## TiAl3-type Pd3In (I4/mmm), -1% biaxial strain parallel to (110)
r2SCAN results
volume: 15.9 Å³ per atom

## MgSb2 (I4122)
optB86b-vdW results
hole mass (harmonic mean over directions): 0.175 m_e

## arsenic triselenide (P-3m1)
HSE12s results
computed smallest direct gap: 1.025 eV
measured: As2Se3 (phase not stated): smallest direct gap = 2.0 eV (single crystal, 300 K, optical absorption)

## InGaTe2 (Cm)
r2SCAN results
computed band gap: 0.54 eV

## Mg2In2O5 (R3m), +1.5% [0001] uniaxial strain
PBEsol results
energy relative to the unstrained cell: 1.454 meV/atom
uniaxial stress, positive in tension: 2.408 GPa

## ruthenium tetroxide (I-42m), 6 GPa
HSE06+D3 results
remark: without LO-TO splitting
highest zone-center phonon frequency: 1018 cm⁻¹

## In3Al2NP4 (Imm2)
HSE06 results
computed band gap: 0.87 eV

## Mg3HgTe4 (P-43m)
LDA results
computed band gap: 1.05 eV

## ZrIrCuZn (I-4m2)
PBEsol results
volume: 15.0 Å³ per atom

## Pd8SiGe3 (I4mm)
r2SCAN results
density of states within about 0.4 eV of the Fermi level: 0.194 states/eV per atom
highest zone-centre vibration of the computed cell: 386.1 cm⁻¹
energy of mixing from Pd2Si and Pd2Ge in the P4/nmm structure: 1.952 meV/atom

## YPb2 (Cmcm), -1.5% biaxial strain parallel to (100)
HSEsol+SOC results
computed band gap: 0.00 eV

## VZrCN (R-3m), lattice parameters set to VTiCN values
r2SCAN results
resistivity at 300 K: 78.1 μΩ cm

## Mg2CdZnO4 (R-3m), +2% [0001] uniaxial strain
r2SCAN results
computed band gap: 2.27 eV

## TiTaZrAl5 (P4/mmm)
PET-OMat-S (machine-learned potential) results
volume: 17.0 Å³ per atom

## SrAgGa3 (Fmm2)
SOGGA results
density of states within about 0.4 eV of the Fermi level: 0.354 states/eV per atom

## Ni3FeAl4 (P4/mmm)
HSE06 results
density of states within about 0.2 eV of the Fermi level: 0.380 states/eV per atom

## CsSnO6I (P312)
PBE0+SOC results
volume: 18.5 Å³ per atom

## YAgNiB2C (I-4m2)
PBEsol results
elastic constant C33: 314.0 GPa
elastic constant C44: 44.65 GPa
Drude plasma energy (mean over directions): 4.721 eV
Drude plasma energy (in the basal plane): 4.936 eV
Drude plasma energy (along c): 4.260 eV
resistivity times mean free path, ρλ (mean over directions): 10.98 10⁻¹⁶ Ω m²

## CaIrPd (Imma)
r2SCAN results
formation energy: -0.58 eV per atom

## ScInAlN3 (P3m1), +2% biaxial strain parallel to (0001)
HSE06 results
computed smallest direct gap: 3.445 eV
energy relative to the unstrained cell: 13.11 meV/atom
mean in-plane stress, positive in tension: 9.798 GPa

## Mg3Y3AgSi2 (P-62m)
PET-OMat-S (machine-learned potential) results
remark: without LO-TO splitting
highest zone-center phonon frequency: 290 cm⁻¹

## HgZn3S3Se (R3m)
PBEsol results
remark: doubtful
mean electronic relative permittivity: 7.456
mean lattice thermal conductivity at 300 K: 4.318 W/(m K)
lattice thermal conductivity across the c axis at 300 K: 4.147 W/(m K)
lattice thermal conductivity along the c axis at 300 K: 4.662 W/(m K)
mean lattice thermal conductivity at 300 K with a single isotope of each element: 4.453 W/(m K)
long-wavelength refractive index (mean over directions): 2.731

## Pt3Pd3Ag3In2Ga (Cmm2)
PBEsol results
density: 13.28 g/cm³
mean distance to the nearest neighbour: 2.704 Å
lattice constant a: 4.204 Å
lattice constant b: 12.54 Å
lattice constant c: 7.245 Å
mean distance from Ga to its 12 nearest neighbours: 2.779 Å

## In4BSb5 (Imm2), +1% biaxial strain in (001), no Poisson relaxation
PBEsol results
density of states within about 0.2 eV of the Fermi level: 0.063 states/eV per atom
energy relative to the unstrained cell: 1.965 meV/atom
mean in-plane stress, positive in tension: 1.017 GPa